trigonal Ga8Se7S [P3m1, no. 156]
functional: PET-MAD-S 1.6+D3(BJ) (machine-learned potential)
shear modulus (Hill average): 20.46 GPa
Young's modulus (Hill average): 51.30 GPa
elastic constant C11: 101.8 GPa
elastic constant C12: 27.66 GPa
elastic constant C13: 10.92 GPa
elastic constant C33: 43.05 GPa

GdRuNiSi2 [I-4m2]
functional: SevenNet-l3i5 (machine-learned potential)
shear modulus (Hill average): 55.12 GPa
Young's modulus (Hill average): 146.0 GPa
elastic constant C11: 205.5 GPa
elastic constant C12: 99.35 GPa
elastic constant C13: 108.3 GPa
elastic constant C33: 201.1 GPa